Calculated properties

zinc-blende GaAs [F-43m], interstitial W, charge +2, spin 1, about C3v symmetry, nucleus: As with 4 Ga at 2.50 to 2.53 Å and 1 W at 2.78 Å, 2.78 Å from the atom with the most spin, mean of 3 alike; PBEsol on HSE06 geometries (remark: the isotropic part lacks core polarization; in a test radical the isotropic part was over 25% off the all-electron value); isotropic part of the ⁷⁵As hyperfine interaction: 0.55 MHz; axial hyperfine interaction parameter b for ⁷⁵As (where A∥ = a + 2b): 16.8 MHz